First-principles data

At the r²SCAN+rVV10 level, rhombohedral YBr (R-3m, #166) shows a net moment of 0.00 μB/atom.

At the r²SCAN+rVV10 level, K3USn2Se6 (C2/m) shows a mean electron mass of 9.40 m_e.

At the r²SCAN+rVV10 level, orthorhombic CuInTiTe3 (Cmcm, #63) shows an elastic constant (C11) of 85.9 GPa, an elastic constant (C12) of 27.6 GPa, an elastic constant (C13) of 17.1 GPa, an elastic constant (C22) of 49.0 GPa, an elastic constant (C23) of 17.6 GPa and an elastic constant (C33) of 94.3 GPa.

At the r²SCAN level, NiRh14Al (P4/mmm) shows a nearest neighbours (Ni–Rh) of 2.67 Å, a nearest neighbours (Rh–Rh) of 2.67 Å and a nearest neighbours (Rh–Al) of 2.68 Å.

According to r²SCAN, tetragonal Ba2Pt3AuGa4 (P-4m2, #115) has a colour CIELAB (L*) of 83, a colour CIELAB (a*) of -2, a colour CIELAB (b*) of 11 and a colour CIELAB (C*) of 11.

According to r²SCAN, orthorhombic ThCo2SiC (Cmcm, #63) has a volume of 14.0 Å³/atom.

At the r²SCAN level, rhombohedral CaRh3Ge7 (R-3c, #167) shows an electrons per atom (filled shells, Rh 4d) of 8.4, a band centre from the Fermi level (filled shells, Rh 4d) of -2.91 eV, an electrons per atom (filled shells, Ge 4s) of 1.5, a band centre from the Fermi level (filled shells, Ge 4s) of -8.41 eV, an electrons per atom (filled shells, Ge 4p) of 2.6 and a band centre from the Fermi level (filled shells, Ge 4p) of -3.78 eV.

At the r²SCAN level, orthorhombic YMn2Si3 (Cmcm, #63) shows a states at the Fermi level of 0.33 per eV per atom.